Relaxed structures from a DFT study of Al on C's site next to Si on C's site in C (Fd-3m)

They can include metastable forms and reference structures, such as a clean host or a free molecule. Learned potentials proposed many of the starting structures, and made any amorphous part.

A periodic cell (AlC254Si, charge +1), relaxed in r2SCAN:
256
Lattice="-7.1201 7.1201 7.1201 7.1201 -7.1201 7.1201 7.1201 7.1201 -7.1201" pbc="T T T"
C 6.229 6.225 -6.224
C 7.124 5.336 -5.337
C 5.34 7.12 -5.337
C 4.452 6.231 -4.45
C 7.117 3.559 -3.559
C 5.341 5.339 -3.563
C 3.566 7.126 -3.561
C 2.679 2.676 -2.67
C 4.452 4.447 -2.676
C 8 4.452 -2.666
C 2.681 6.241 -2.674
C 6.229 6.229 -2.675
C 4.452 8.011 -2.674
C 2.671 9.79 -2.67
C 9.736 2.687 -2.621
C 3.563 1.779 -1.78
C 7.11 1.779 -1.777
C 1.797 3.577 -1.78
C 5.339 3.554 -1.787
C 8.865 3.565 -1.754
C 3.565 5.337 -1.791
C 7.116 5.339 -1.786
C 5.341 7.117 -1.79
C 3.561 8.899 -1.783
C 1.784 10.676 -1.775
C 10.601 1.78 -1.732
C 2.675 0.891 -0.885
C 6.225 0.89 -0.889
C 9.747 0.889 -0.854
C 0.919 2.698 -0.861
C 4.45 2.668 -0.891
C 7.989 2.67 -0.875
C 6.226 4.439 -0.901
C 2.678 4.454 -0.89
C 0.892 6.24 -0.888
C 4.449 6.214 -0.911
C 2.667 8.006 -0.9
C 0.89 9.787 -0.89
C 0.005 -0.005 0.009
C 3.563 -0.005 0.004
C 7.114 0.004 0.001
C 10.663 0 0.017
C 1.793 1.782 0.013
C 5.337 1.778 0.001
C 8.876 1.78 0.022
C -0.001 3.577 0.017
C 3.562 3.558 -0.001
C 7.109 3.554 0.003
C 1.778 5.338 -0.002
C 5.34 5.318 -0.024
C 3.554 7.094 -0.034
C 1.777 8.895 -0.003
C 0.004 10.676 0.004
C 6.23 6.193 0.848
C 4.433 7.96 0.836
C 6.234 -0.88 0.888
C 9.786 -0.89 0.898
C 0.894 0.891 0.896
C 4.45 0.889 0.892
C 7.999 0.894 0.901
C 11.563 0.89 0.899
C -0.89 2.676 0.899
C 2.676 2.67 0.896
C 6.224 2.668 0.893
C 9.784 2.67 0.897
C 4.449 4.443 0.884
C 8.009 4.442 0.886
C 0.889 4.454 0.898
C -0.894 6.241 0.901
C 2.661 6.22 0.882
C 0.88 8.006 0.888
C -0.89 9.79 0.892
C 2.675 9.767 0.895
C 0.898 11.564 0.896
C 5.339 7.072 1.701
C 3.514 8.776 1.734
C 3.573 -1.793 1.793
C 10.682 -1.78 1.782
C 7.146 -1.746 1.775
C 1.784 -0.005 1.783
C 5.34 0.003 1.781
C 8.903 0.011 1.785
C 0 1.779 1.783
C 3.562 1.778 1.782
C 7.113 1.781 1.786
C 10.678 1.784 1.786
C -1.784 3.562 1.785
C 1.779 3.558 1.782
C 5.336 3.554 1.778
C 8.899 3.558 1.782
C -0.011 5.337 1.785
C 3.553 5.331 1.773
C 7.12 5.323 1.763
C -1.781 7.126 1.786
C 1.745 7.094 1.775
C -0.003 8.899 1.781
C -1.779 10.678 1.782
C 1.792 10.667 1.793
C 2.675 -2.676 2.692
C 9.797 -2.665 2.67
C 6.279 -2.616 2.653
C 0.89 -0.891 2.672
C 4.453 -0.886 2.673
C 8.025 -0.869 2.67
C -0.89 0.889 2.671
C 2.671 0.889 2.67
C 6.228 0.893 2.673
C 9.793 0.896 2.672
C -2.67 2.67 2.672
C 0.889 2.668 2.67
C 4.45 2.668 2.67
C 8.009 2.669 2.672
C -0.896 4.447 2.672
C 2.664 4.443 2.67
C 6.23 4.441 2.664
C -2.67 6.231 2.672
C 0.869 6.214 2.67
C 4.441 6.221 2.661
C -0.894 8.011 2.673
C 2.616 7.96 2.653
C -2.668 9.79 2.67
C 0.885 9.787 2.673
C -0.89 11.568 2.67
C 5.327 5.325 3.548
C 7.168 -3.481 3.56
C 1.777 -1.777 3.565
C 5.343 -1.761 3.563
C 8.921 -1.756 3.56
C 0 -0.001 3.558
C 3.561 0.003 3.561
C 7.123 0.01 3.561
C -1.78 1.779 3.559
C 1.78 1.778 3.557
C 5.34 1.781 3.56
C 8.9 1.783 3.562
C -3.558 3.558 3.562
C -0.007 3.554 3.559
C 3.558 3.554 3.556
C 7.12 3.557 3.56
C -1.783 5.339 3.562
C 1.755 5.318 3.56
C -3.557 7.12 3.56
C -0.01 7.117 3.561
C 3.481 7.072 3.56
C -1.781 8.899 3.56
C 1.76 8.897 3.563
C -3.555 10.682 3.556
C 3.514 -3.515 3.684
C 0.89 0.89 4.445
C 4.452 0.893 4.448
C 8.01 0.895 4.45
C -0.892 2.667 4.446
C 2.673 2.668 4.444
C 0.879 4.439 4.446
C 4.443 4.441 4.45
C 8.014 4.444 4.449
C -4.445 6.225 4.449
C -0.895 6.229 4.45
C 6.22 6.188 4.441
C -0.894 9.787 4.448
C 6.268 -4.213 4.488
C 4.433 -2.616 4.499
C 8.046 -2.628 4.45
C 2.667 -0.88 4.454
C 6.233 -0.877 4.454
C 6.23 2.669 4.45
C -2.67 4.448 4.45
C 2.627 6.193 4.45
C -2.67 8.009 4.45
C 0.876 8.006 4.454
C 4.213 7.972 4.488
C 7.127 -1.758 5.348
C 1.781 0.004 5.335
C 5.341 0.01 5.343
C 8.901 0.005 5.336
C 0.003 1.779 5.33
C 3.566 1.781 5.333
C 7.12 1.782 5.341
C -1.78 3.559 5.337
C 1.783 3.554 5.329
C 5.34 3.557 5.34
C -3.557 5.336 5.345
C -0.006 5.339 5.336
C 3.542 5.323 5.34
C 7.125 5.331 5.345
C -5.332 7.115 5.345
C -1.783 7.119 5.341
C 1.758 7.112 5.348
C 7.175 -5.279 5.395
C 5.339 -3.481 5.388
C 3.554 -1.746 5.366
C 5.278 7.065 5.395
C 4.441 -4.441 6.239
C 2.661 -2.662 6.24
C 0.892 -0.893 6.22
C 4.449 -0.869 6.245
C -0.887 0.886 6.216
C 2.681 0.894 6.219
C 6.229 0.895 6.231
C -2.667 2.667 6.226
C 0.905 2.67 6.209
C 4.452 2.669 6.229
C -4.444 4.443 6.238
C 2.666 4.442 6.23
C 6.229 4.444 6.235
C -0.887 4.452 6.22
C -6.229 6.229 6.231
C -2.668 6.229 6.23
C 0.879 6.228 6.232
C 6.22 -6.221 6.272
C 6.23 -2.628 6.266
C 4.421 6.201 6.259
C 5.327 -5.328 7.135
C 3.553 -3.553 7.129
C 1.778 -1.778 7.122
C 5.34 -1.756 7.142
C 0.007 -0.008 7.098
C 3.565 0.011 7.123
C 7.116 0.005 7.121
C -1.777 1.777 7.101
C 1.801 1.78 7.096
C 5.341 1.783 7.121
C -3.547 3.547 7.133
C 0.026 3.565 7.086
C 3.562 3.558 7.119
C -5.334 5.334 7.126
C -1.775 5.343 7.117
C 1.781 5.342 7.118
C 5.337 5.327 7.133
C 4.449 -2.665 8.017
C 2.678 -0.89 8.006
C 0.926 0.889 7.968
C 4.452 0.896 8.013
C -0.841 2.687 7.956
C 2.676 2.67 8.005
C -2.648 4.445 8.015
C 4.45 4.444 8.016
C 0.9 4.458 8.002
C -4.444 6.222 8.016
C 0.048 1.78 8.821
C 3.562 -1.78 8.902
C 1.797 0 8.883
C 3.565 1.784 8.898
C -1.656 3.605 8.855
C 1.788 3.567 8.893
C -0.853 0.852 9.553
C 2.676 -2.676 9.79
C 0.919 -0.92 9.761
C 2.679 0.89 9.784
C 0.899 2.679 9.781
Si -2.488 2.487 9.973
C 0.055 -0.055 10.619
C 1.793 -1.793 10.678
C 1.795 1.792 10.668
Al -1.202 1.201 11.259
C 0.932 0.899 11.561

A periodic cell (AlC254Si, net moment 1 μB), relaxed in r2SCAN:
256
Lattice="-7.1201 7.1201 7.1201 7.1201 -7.1201 7.1201 7.1201 7.1201 -7.1201" pbc="T T T"
C 6.227 6.228 -6.226
C 7.119 5.341 -5.338
C 5.339 7.121 -5.337
C 6.228 4.45 -4.45
C 4.451 6.231 -4.449
C 7.115 3.56 -3.559
C 5.34 5.34 -3.562
C 3.566 7.127 -3.56
C 2.677 2.675 -2.669
C 4.451 4.447 -2.676
C 7.998 4.454 -2.666
C 2.682 6.241 -2.674
C 6.228 6.23 -2.674
C 4.452 8.012 -2.674
C 2.67 9.79 -2.671
C 9.741 2.682 -2.624
C 3.562 1.781 -1.78
C 7.111 1.779 -1.777
C 1.798 3.573 -1.776
C 5.339 3.553 -1.787
C 8.868 3.562 -1.753
C 3.565 5.337 -1.79
C 7.115 5.338 -1.784
C 5.34 7.117 -1.788
C 3.559 8.9 -1.784
C 10.613 1.769 -1.728
C 2.673 0.893 -0.887
C 6.225 0.892 -0.89
C 0.926 2.685 -0.853
C 4.45 2.668 -0.891
C 7.989 2.67 -0.873
C 6.225 4.437 -0.901
C 2.678 4.453 -0.889
C 0.892 6.239 -0.887
C 4.45 6.214 -0.91
C 2.666 8.007 -0.901
C 9.746 0.892 -0.848
C -0.001 0 0.003
C 3.561 0.001 0
C 7.115 0.005 0.002
C 10.666 -0.004 0.019
C 1.797 1.784 0.018
C 5.337 1.779 0.001
C 8.874 1.779 0.025
C 0.003 3.573 0.019
C 3.562 3.558 0.001
C 7.109 3.554 0.004
C 1.779 5.338 0
C 5.341 5.316 -0.025
C 3.558 7.094 -0.031
C 1.761 8.899 -0.018
C 6.227 6.189 0.847
C 4.438 7.964 0.842
C 2.671 -0.89 0.892
C 6.233 -0.878 0.887
C 9.787 -0.89 0.899
C 0.892 0.893 0.894
C 4.449 0.891 0.891
C 7.998 0.894 0.903
C 11.565 0.89 0.898
C -0.89 2.675 0.898
C 2.678 2.669 0.899
C 6.223 2.668 0.894
C 9.784 2.67 0.898
C 4.449 4.443 0.885
C 8.01 4.442 0.888
C 0.89 4.453 0.899
C -0.895 6.241 0.903
C 2.663 6.22 0.884
C 0.878 8.007 0.887
C -0.892 9.79 0.891
C 2.646 9.77 0.867
C 0.89 11.569 0.892
C 5.351 7.068 1.714
C 3.469 8.781 1.69
C 3.564 -1.778 1.785
C 10.682 -1.781 1.783
C 7.146 -1.748 1.779
C 1.779 0.001 1.782
C 5.34 0.005 1.78
C 8.903 0.01 1.786
C -0.001 1.781 1.783
C 3.563 1.78 1.784
C 7.112 1.781 1.787
C 10.679 1.783 1.785
C -1.783 3.561 1.785
C 1.78 3.558 1.783
C 5.337 3.555 1.78
C 8.9 3.557 1.783
C -0.011 5.337 1.786
C 3.555 5.331 1.776
C 7.123 5.322 1.767
C -1.781 7.127 1.787
C 1.748 7.094 1.779
C -0.005 8.9 1.78
C -1.781 10.677 1.784
C 1.777 10.675 1.785
C 9.797 -2.665 2.67
C 2.646 -2.647 2.69
C 6.275 -2.622 2.659
C 0.88 -0.881 2.672
C 4.451 -0.883 2.672
C 8.026 -0.87 2.671
C -0.892 0.892 2.671
C 2.67 0.891 2.67
C 6.227 0.894 2.673
C 9.793 0.896 2.672
C -2.67 2.669 2.672
C 0.888 2.668 2.671
C 4.45 2.668 2.671
C 8.008 2.67 2.672
C -0.897 4.447 2.672
C 2.664 4.443 2.67
C 6.23 4.442 2.666
C -2.67 6.231 2.672
C 0.869 6.214 2.671
C 4.443 6.218 2.664
C -0.895 8.012 2.673
C 2.621 7.964 2.659
C -2.669 9.789 2.671
C 0.883 9.789 2.672
C 7.172 -3.494 3.572
C 1.761 -1.761 3.562
C 5.342 -1.763 3.563
C 8.924 -1.755 3.562
C -0.005 0.004 3.558
C 3.559 0.005 3.561
C 7.122 0.009 3.561
C -1.781 1.78 3.559
C 1.78 1.779 3.558
C 5.339 1.781 3.56
C 8.9 1.783 3.561
C -3.557 3.556 3.56
C -0.008 3.553 3.56
C 3.559 3.555 3.558
C 7.119 3.558 3.56
C -1.783 5.34 3.561
C 1.754 5.316 3.562
C 5.332 5.329 3.553
C -3.559 7.121 3.56
C -0.009 7.117 3.561
C 3.493 7.068 3.572
C -1.782 8.9 3.56
C 1.763 8.897 3.563
C -3.556 10.681 3.558
C 3.469 -3.47 3.68
C 8.051 -2.627 4.448
C 0.889 0.892 4.446
C 4.452 0.894 4.448
C 8.009 0.895 4.449
C -0.893 2.667 4.447
C 2.673 2.668 4.444
C 6.228 2.67 4.449
C -2.671 4.45 4.449
C 0.878 4.437 4.446
C 8.012 4.447 4.448
C -4.447 6.228 4.448
C -0.895 6.23 4.449
C 2.626 6.189 4.448
C 6.22 6.207 4.441
C -2.67 8.012 4.449
C -0.895 9.788 4.448
C 4.438 -2.622 4.496
C 2.666 -0.878 4.454
C 6.233 -0.878 4.454
C 4.445 4.442 4.451
C 0.877 8.006 4.454
C 6.355 -4.228 4.576
C 4.227 7.884 4.576
C 7.127 -1.76 5.348
C 1.781 0.005 5.336
C 5.34 0.009 5.343
C 8.901 0.005 5.336
C 0.002 1.779 5.332
C 3.566 1.781 5.333
C 7.115 1.783 5.336
C -1.78 3.56 5.336
C 1.783 3.554 5.33
C 5.339 3.558 5.34
C 8.899 3.559 5.34
C -3.559 5.341 5.34
C -0.005 5.338 5.336
C 3.546 5.322 5.344
C 7.119 5.338 5.34
C -5.339 7.12 5.34
C -1.783 7.124 5.336
C 1.759 7.112 5.348
C 7.169 -5.284 5.39
C 5.351 -3.494 5.393
C 3.558 -1.748 5.367
C 5.283 7.071 5.39
C 4.443 -4.444 6.242
C 2.663 -2.664 6.241
C 0.892 -0.892 6.221
C 4.45 -0.87 6.247
C -0.887 0.886 6.218
C 2.682 0.894 6.219
C 6.228 0.895 6.23
C -2.669 2.669 6.224
C 0.906 2.67 6.21
C 4.451 2.67 6.229
C 8 2.668 6.221
C -4.449 4.449 6.231
C 2.667 4.442 6.231
C 6.227 4.447 6.233
C -0.887 4.454 6.219
C -2.669 6.239 6.221
C 0.88 6.228 6.233
C 6.22 -6.22 6.253
C 6.227 -2.627 6.272
C 4.435 6.194 6.267
C 5.332 -5.332 7.132
C 3.555 -3.555 7.129
C 1.779 -1.779 7.122
C 5.341 -1.755 7.145
C 0.007 -0.008 7.1
C 3.565 0.01 7.124
C 7.115 0.005 7.122
C -1.778 1.777 7.104
C 1.804 1.779 7.095
C 5.34 1.783 7.121
C -3.556 3.555 7.118
C 0.026 3.562 7.089
C 3.562 3.557 7.121
C 7.119 3.559 7.12
C -5.34 5.339 7.122
C 1.781 5.341 7.12
C 5.335 5.323 7.138
C -1.779 5.359 7.102
C 4.449 -2.665 8.018
C 2.678 -0.89 8.008
C 0.931 0.892 7.967
C 4.451 0.896 8.014
C -0.845 2.682 7.962
C 2.677 2.67 8.005
C 4.45 4.441 8.019
C -2.651 4.473 7.987
C 0.9 4.456 8.004
C 0.051 1.769 8.834
C -1.661 3.65 8.811
C 3.562 -1.781 8.903
C 1.798 -0.004 8.887
C 3.564 1.783 8.9
C 1.788 3.565 8.896
C -0.765 0.764 9.568
C 2.678 -2.679 9.792
C 0.926 -0.926 9.776
C 2.677 0.89 9.786
Si -2.629 2.629 9.832
C 0.901 2.676 9.784
C 0.048 -0.049 10.624
C 1.797 -1.797 10.676
C 1.791 1.788 10.673
Al -1.39 1.39 11.071
C 0.912 0.9 11.561
C 0.887 -0.888 13.348

A periodic cell (AlC254Si, charge -1), relaxed in r2SCAN:
256
Lattice="-7.1201 7.1201 7.1201 7.1201 -7.1201 7.1201 7.1201 7.1201 -7.1201" pbc="T T T"
C 6.226 6.226 -6.224
C 7.113 5.344 -5.338
C 5.338 7.12 -5.337
C 6.226 4.449 -4.449
C 4.45 6.23 -4.449
C 7.113 3.561 -3.559
C 5.338 5.34 -3.561
C 3.565 7.125 -3.56
C 2.676 2.672 -2.668
C 4.45 4.446 -2.674
C 7.995 4.456 -2.666
C 2.68 6.239 -2.674
C 6.226 6.232 -2.672
C 4.451 8.012 -2.673
C 9.748 2.683 -2.635
C 3.562 1.781 -1.78
C 7.113 1.78 -1.778
C 1.797 3.568 -1.772
C 5.339 3.554 -1.785
C 8.871 3.559 -1.756
C 3.564 5.336 -1.788
C 7.113 5.339 -1.782
C 5.339 7.118 -1.786
C 3.558 8.899 -1.785
C 10.634 1.76 -1.734
C 2.675 0.893 -0.886
C 6.226 0.893 -0.892
C 9.753 0.893 -0.853
C 4.45 2.669 -0.89
C 7.991 2.67 -0.875
C 6.225 4.439 -0.899
C 2.677 4.451 -0.888
C 0.89 6.236 -0.888
C 4.449 6.215 -0.907
C 2.663 8.007 -0.904
C 0.933 2.671 -0.845
C -0.001 -0.001 0.006
C 3.561 0.005 -0.003
C 7.116 0.006 0.001
C 10.671 -0.008 0.018
C 1.802 1.784 0.024
C 5.338 1.781 0.001
C 8.878 1.778 0.022
C 0.006 3.568 0.018
C 3.564 3.558 0.003
C 7.111 3.555 0.004
C 1.779 5.338 0.001
C 5.341 5.318 -0.021
C 3.56 7.096 -0.028
C 1.744 8.902 -0.035
C 4.436 7.975 0.849
C 2.619 9.772 0.84
C 2.667 -0.883 0.888
C 6.232 -0.876 0.884
C 9.788 -0.891 0.899
C 0.893 0.893 0.896
C 4.45 0.893 0.891
C 8 0.894 0.902
C 11.567 0.888 0.897
C -0.89 2.672 0.897
C 2.682 2.668 0.903
C 6.224 2.669 0.894
C 9.786 2.668 0.896
C 4.45 4.444 0.887
C 8.01 4.442 0.889
C 0.89 4.451 0.899
C -0.895 6.239 0.901
C 2.665 6.221 0.887
C 6.226 6.193 0.855
C 0.875 8.007 0.884
C 0.882 11.572 0.888
C 5.358 7.075 1.735
C 3.43 8.796 1.651
C 3.556 -1.763 1.777
C 7.143 -1.752 1.781
C 10.681 -1.783 1.785
C 1.775 0.005 1.782
C 5.339 0.006 1.779
C 8.903 0.008 1.786
C -0.002 1.781 1.783
C 3.565 1.782 1.786
C 7.113 1.78 1.786
C 10.68 1.781 1.784
C -1.782 3.559 1.784
C 1.782 3.558 1.785
C 5.338 3.556 1.781
C 8.902 3.555 1.782
C -0.009 5.336 1.786
C 3.558 5.334 1.779
C 7.126 5.322 1.773
C -1.781 7.125 1.786
C 1.751 7.096 1.781
C -0.007 8.899 1.779
C -1.783 10.674 1.786
C 1.762 10.683 1.777
Si 4.396 9.843 2.618
C 9.795 -2.667 2.672
C 2.619 -2.62 2.689
C 6.264 -2.629 2.657
C 0.87 -0.872 2.674
C 4.448 -0.882 2.67
C 8.024 -0.873 2.67
C -0.895 0.894 2.672
C 2.669 0.893 2.671
C 6.227 0.893 2.672
C 9.792 0.894 2.671
C -2.669 2.668 2.672
C 0.888 2.669 2.672
C 4.451 2.668 2.672
C 8.008 2.669 2.671
C -0.896 4.446 2.671
C 2.666 4.444 2.672
C 6.23 4.443 2.668
C -2.67 6.23 2.671
C 0.871 6.215 2.67
C 4.448 6.22 2.669
C -0.895 8.012 2.672
C 2.628 7.975 2.657
C -2.67 9.788 2.672
C 0.88 9.791 2.67
C 7.164 -3.515 3.58
C 5.339 -1.768 3.561
C 8.921 -1.759 3.563
C 1.744 -1.745 3.558
C -0.011 0.01 3.558
C 3.558 0.006 3.561
C 7.121 0.006 3.56
C -1.782 1.781 3.559
C 1.779 1.781 3.559
C 5.338 1.781 3.559
C 8.899 1.781 3.56
C -3.555 3.554 3.559
C -0.007 3.554 3.56
C 3.56 3.556 3.559
C 7.119 3.557 3.559
C -1.782 5.34 3.56
C 1.758 5.318 3.563
C 5.337 5.331 3.559
C -3.558 7.12 3.559
C -0.007 7.118 3.56
C 3.513 7.075 3.58
C -1.782 8.901 3.559
C 1.766 8.9 3.561
C -3.558 10.679 3.559
C 3.43 -3.431 3.665
Al 5.562 8.676 3.784
C 8.046 -2.635 4.447
C 0.887 0.893 4.448
C 4.451 0.893 4.448
C 8.007 0.892 4.447
C -0.893 2.668 4.447
C 2.672 2.669 4.446
C 6.225 2.668 4.446
C 9.789 2.669 4.448
C -2.67 4.449 4.448
C 0.88 4.439 4.446
C 8.013 4.444 4.448
C -4.445 6.226 4.448
C -0.894 6.232 4.447
C 2.633 6.193 4.447
C 6.228 6.21 4.449
C -2.67 8.014 4.446
C -0.895 9.788 4.448
C 4.436 -2.629 4.485
C 2.663 -0.876 4.454
C 6.231 -0.882 4.452
C 4.446 4.443 4.452
C 0.88 8.008 4.452
C 6.395 -4.274 4.616
C 4.273 7.844 4.617
C 7.125 -1.766 5.346
C 1.779 0.005 5.338
C 5.339 0.006 5.342
C 8.9 0.002 5.335
C 0.001 1.78 5.334
C 3.565 1.78 5.335
C 7.109 1.782 5.331
C -1.781 3.561 5.335
C 1.782 3.555 5.332
C 5.338 3.557 5.34
C 8.895 3.558 5.335
C -3.559 5.344 5.335
C -0.004 5.339 5.335
C 3.551 5.322 5.348
C 7.119 5.335 5.341
C -5.336 7.12 5.341
C -1.783 7.13 5.331
C 1.764 7.114 5.346
C 7.175 -5.3 5.396
C 5.358 -3.515 5.386
C 3.56 -1.752 5.364
C 5.299 7.064 5.396
C 4.448 -4.449 6.24
C 2.665 -2.666 6.239
C 0.89 -0.892 6.224
C 4.449 -0.873 6.246
C -0.889 0.888 6.222
C 2.68 0.894 6.221
C 6.226 0.892 6.228
C -2.672 2.671 6.222
C 0.904 2.67 6.213
C 4.45 2.669 6.23
C 7.99 2.667 6.212
C 2.668 4.442 6.232
C 6.226 4.444 6.234
C -4.453 4.452 6.223
C -0.888 4.456 6.216
C -2.668 6.249 6.212
C 0.883 6.228 6.232
C 6.228 -6.229 6.251
C 6.226 -2.635 6.268
C 4.447 6.186 6.275
C 5.337 -5.339 7.13
C 3.558 -3.559 7.127
C 1.779 -1.781 7.122
C 5.341 -1.759 7.142
C 0.005 -0.006 7.106
C 3.564 0.008 7.124
C 7.113 0.002 7.121
C -1.781 1.779 7.108
C 1.801 1.778 7.099
C 5.338 1.781 7.121
C -3.564 3.563 7.104
C 0.023 3.559 7.092
C 3.561 3.555 7.123
C 7.113 3.558 7.117
C -5.343 5.341 7.119
C 1.781 5.34 7.121
C 5.334 5.316 7.144
C -1.783 5.375 7.085
C 4.45 -2.667 8.016
C 2.677 -0.891 8.009
C 0.926 0.893 7.975
C 4.45 0.894 8.014
C -0.856 2.683 7.969
C 2.675 2.668 8.008
C 6.226 2.669 8.011
C 4.45 4.437 8.023
C -2.653 4.5 7.961
C 0.898 4.454 8.007
C -1.677 3.689 8.772
C 3.564 -1.783 8.902
C 1.797 -0.008 8.893
C 0.044 1.76 8.855
C 3.562 1.781 8.901
C 1.785 3.561 8.899
C -0.725 0.724 9.614
C 2.682 -2.683 9.792
C 0.933 -0.934 9.789
C 2.676 0.888 9.788
C 0.899 2.671 9.79
C 0.055 -0.056 10.641
C 1.802 -1.804 10.676
C 1.788 1.781 10.679
C 0.909 0.891 11.57
C 0.888 -0.889 13.349
